{"compound": "solid Ru(cod)(C7H5F3) (C7H5F3 has SMILES FC(F)(F)c1ccccc1)", "system": "P212121 molecular crystal, primitive cell of 4 formula units", "method": "rev-vdW-DF2", "mean Ru-C bond length [Å]": 2.211, "smallest intermolecular C–H separation [Å]": 2.50, "nearest H–H distance between neighbouring molecules [Å]": 2.13, "smallest intermolecular F–H separation [Å]": 2.57, "smallest intermolecular Ru–C separation [Å]": 4.27}
{"compound": "solid Ru(C14H15)(C5Me5) (C14H15 has SMILES Cc1c2c(c(C)[c-]3cccc13)CCC2)", "system": "P-1 phase, molecular solid, 2 formula units in each primitive cell", "method": "rev-vdW-DF2", "mean Ru-C bond length [Å]": 2.190, "smallest intermolecular C–H separation [Å]": 2.59, "nearest C–C distance between neighbouring molecules [Å]": 3.17, "nearest H–H distance between neighbouring molecules [Å]": 2.12}